DFT results

Q: What does rev-vdW-DF2 give for CHCHCHCC* dissociation to C<sub>2</sub>H<sub>2</sub>* + CHCC* on NbSi<sub>2</sub>(10-12)-Si (remark: not checked against measurements; the surface itself rearranges)?
A: The reaction energy (each species adsorbed separately) is 0.37 eV.

Q: What does rev-vdW-DF2 give for the reaction W((CH3)3CN)(N(CH3)2)* → W((CH3)3CN)* + N(CH3)2* on Si-terminated tetragonal WSi2(112) (remark: this method puts whole depositions too far uphill)?
A: The reaction energy (each species adsorbed separately) is 0.00 eV.

Q: What does RPBE//rev-vdW-DF2 give for dissociation of adsorbed Rh(PF<sub>3</sub>) into Rh* and PF<sub>3</sub>* on Rh(111) (remark: this method puts whole depositions too far uphill)?
A: The reaction energy (each species adsorbed separately) is 0.07 eV.

Q: What does rev-vdW-DF2 on r2SCAN+rVV10 geometries give for the reaction Mg-O + H2O → Mg-OH + H-O of one molecule with one Mg-O bond in CaMgSi<sub>2</sub>O<sub>6</sub> with an amorphous structure (at one 2.1 Å bond picked for a low transition state, with the attacked Mg bonded to 4 O, and the leaving O to 1 Si, 1 Mg and 2 Ca at angles of 92°, 97° and 110° to the bond) (remark: the same calculation in r2SCAN+rVV10 missed its lab check on reaction energies; a learned potential made the glass; other bonds change too; the search is unsure in glasses with a metal; the molecule falls apart with next to no barrier; includes a lasting rearrangement of the glass)?
A: The reaction energy (from the free gas and the empty glass, negative if favourable) is -0.56 eV.

Task: estimate the rev-vdW-DF2//r2SCAN+rVV10 result for the reaction BH* → B* + H* (decomposition of an adsorbed fragment; the group's H moves to a surface Si atom that is two bonds from its site) bridging the two atoms of one dimer (Si and Si) on otherwise clean 2×1 surface of fully strained Si<sub>0.5</sub>Ge<sub>0.5</sub>(001) on Si, in-plane strain −2.0% (2.36 nm² slab cell) (remark: not checked against measurements; one random arrangement of the alloy).
Answer: reaction energy 0.60 eV and reaction energy (to the product, at the best site found) 0.42 eV

Task: estimate the r2SCAN+rVV10 result for the reaction Hf(OiPr)4 → Hf(OiPr)3* + OiPr* (Hf(OiPr)4 = tetraisopropoxohafnium) on bare ruthenium(0001) (lateral cell area: 1.57 nm²) (remark: not checked against measurements).
Answer: reaction energy (from the separated reactants to the adsorbed products, with the surface annealed) -3.37 eV

Task: estimate the r2SCAN+rVV10 result for the reaction Mo(MeCp)(CO)2(NO) → Mo(MeCp)(CO)2(NO)* (between the inhibitors; Mo(MeCp)(CO)2(NO) = dicarbonyl(methylcyclopentadienyl)(nitrosyl)molybdenum) at a full inhibitor layer of acetylacetone (enol) (bound by Hacac → C5H7O2* + ½ H2; 3.4 per nm²), less one molecule per cell, on clean TiN (100) facet (lateral cell area: 1.78 nm²) (remark: not checked against measurements).
Answer: reaction energy (from the separated reactants to the adsorbed products) -2.00 eV

Task: estimate the ωB97M-V//r2SCAN+rVV10 result for the reaction O-H* + MoOCl4 → O-MoCl4(OH)* on methylated a-SiO<sub>2</sub> (SiOCH model) with 2.8 Si-CH<sub>3</sub> and 1.4 OH per nm² (lateral cell area: 1.45 nm²) (remark: not checked against measurements; one patch of a glass that a learned potential made; the slab may have a lower form).
Answer: reaction energy (from the separated reactants to the adsorbed products) 0.30 eV

Q: What does optB88-vdW//rev-vdW-DF2 give for PF<sub>2</sub>O* → PFO* + F* on Ir(111) (remark: not checked against measurements)?
A: The reaction energy (each species adsorbed separately) is 0.73 eV.

Task: estimate the rev-vdW-DF2//r2SCAN+rVV10 result for the reaction MoCl5 → MoCl4* + Cl* at a full inhibitor layer of aniline (bound by aniline → C6H6N* + ½ H2; 3.4 per nm²), less one molecule per cell, on bare WC(0001), ending in W (lateral cell area: 0.88 nm²) (remark: not checked against measurements).
Answer: reaction energy (from the separated reactants to the adsorbed products) -3.14 eV

Q: What does r2SCAN+rVV10//rev-vdW-DF2 give for Al(CH<sub>3</sub>)* + H* → Al* + CH<sub>4</sub>* on the W(110) surface (remark: this method puts whole depositions too far uphill)?
A: The reaction energy (each species adsorbed separately) is 0.98 eV.

Q: What does RPBE//rev-vdW-DF2 give for c-[C(CH<sub>2</sub>CH<sub>3</sub>)(O)CCHCHCHCH]* + O* → c-[C(CH<sub>2</sub>CH<sub>3</sub>)(O)CCCHCHCH]* + OH* on Mo(321) (remark: not checked against measurements)?
A: The reaction energy (each species adsorbed separately) is -0.11 eV.

Task: estimate the r2SCAN+rVV10//rev-vdW-DF2 result for the reaction C2H6* → C2H5* + H* on Si-terminated C54-TiSi2(111) (remark: not checked against measurements).
Answer: reaction energy (each species adsorbed separately) 0.05 eV

Q: What does RPBE//rev-vdW-DF2 give for *CH<sub>3</sub>NH<sub>2</sub> → *CH<sub>3</sub>NH + *H on NiSi<sub>2</sub>(111) (Si-terminated) (remark: not checked against measurements)?
A: The reaction energy (each species adsorbed separately) is -0.19 eV.

Task: estimate the r2SCAN+rVV10//rev-vdW-DF2 result for the reaction Al(C2H5)(EtCp)* → Al(C2H5)* + (EtCp)* on Al/Ir-terminated IrAl(110) (remark: this method puts whole depositions too far uphill).
Answer: reaction energy (each species adsorbed separately) 0.10 eV

Task: estimate the ωB97M-V//r2SCAN+rVV10 result for the reaction HfCl4 → HfCl3* + Cl* at a full inhibitor layer of (dimethylamino)trimethylsilane (bound by SiMe3(NMe2) → SiC4H12N* + CH3*; 0.9 per nm²) on bare a-Al<sub>2</sub>O<sub>3</sub> (lateral cell area: 1.11 nm²) (remark: not checked against measurements; in the adsorbed product the ligand only bridges to the surface; one patch of a glass that a learned potential made).
Answer: reaction energy (from the separated reactants to the adsorbed products) -2.05 eV

Task: estimate the rev-vdW-DF2 result for the MoSi<sub>2</sub>(110) surface step COOH(a) → CO<sub>2</sub>(a) + H(a) (tetragonal phase, Mo/Si-terminated) (remark: not checked against measurements).
Answer: reaction energy (each species adsorbed separately) -0.31 eV

Task: estimate the optB88-vdW//r2SCAN+rVV10 result for the reaction MoO2Br2 → MoO2Br* + Br* on a-Ta<sub>2</sub>O<sub>5</sub> (4.7 OH/nm²) (lateral cell area: 1.27 nm²) (remark: not checked against measurements; one patch of a glass that a learned potential made; other bonds change too; the slab has a lower form).
Answer: reaction energy (from the separated reactants to the adsorbed products, with the surface annealed) -2.02 eV

Task: estimate the r2SCAN+rVV10//rev-vdW-DF2 result for the reaction Pt(CH<sub>3</sub>)(CO)<sub>2</sub>* → Pt(CH<sub>3</sub>)(CO)* + CO* on Si-terminated PtSi(011) (axes b < a < c) (remark: this method puts whole depositions too far uphill; a pose with a barely broken bond is lower).
Answer: reaction energy (each species adsorbed separately) -0.27 eV

Task: estimate the PBE0-D3(BJ) on r2SCAN+rVV10 geometries result for the reaction Si-O + HF → Si-F + H-O of one molecule with one Si-O bond in amorphous MgSiO3 (mean over 3 typical bonds) (remark: the same calculation in r2SCAN+rVV10 missed its lab check on reaction energies; a learned potential made the glass; the search is unsure in glasses with a metal; many such bonds gave no path; at some sites the attacked bond doesn't fully break; at some sites the search may have missed a lower form).
Answer: reaction energy (from the free gas and the empty glass, negative if favourable) -0.23 eV

Q: What does optB88-vdW//rev-vdW-DF2 give for the surface reaction SiH<sub>2</sub>CH<sub>2</sub>CHCH<sub>2</sub>_ads → CH<sub>2</sub>CHCH<sub>2</sub>_ads + SiH<sub>2</sub>_ads at the Ni/Si-terminated (111) surface of NiSi (remark: not checked against measurements)?
A: The reaction energy (each species adsorbed separately) is -0.50 eV.

Task: estimate the rev-vdW-DF2//r2SCAN+rVV10 result for the reaction SiH2Cl* → SiHCl* + H* (decomposition of an adsorbed fragment; the group's H moves to a surface Si atom that is two bonds from its site, and its Si atom bonds to a surface Si atom that is bonded to its site) at two neighbouring rebonded atoms at a step's foot (Si-SiH2Cl and Si-Cl) on otherwise clean Si(001)-2×1 with rebonded SB steps (4.73 nm² cell) (remark: not checked against measurements; a bare dimer is flat rather than buckled in some state; its electronic state is in doubt; the steps were kept buckled, though a level form with spins is lower in some methods).
Answer: reaction energy -0.56 eV and reaction energy (to the product, at the best site found) -0.42 eV

Task: estimate the rev-vdW-DF2 result for *Mo(HI)NI<sub>2</sub> → *MoNI<sub>2</sub> + *HI on β-Mo<sub>2</sub>N(001) (Mo/N-terminated) (remark: this method puts whole depositions too far uphill).
Answer: reaction energy (each species adsorbed separately) -0.29 eV

Q: What does RPBE//rev-vdW-DF2 give for *CH<sub>3</sub>OH → *CH<sub>2</sub>OH + *H on Al<sub>3</sub>Ta(110) (Al-terminated) (remark: not checked against measurements)?
A: The reaction energy (each species adsorbed separately) is 0.50 eV.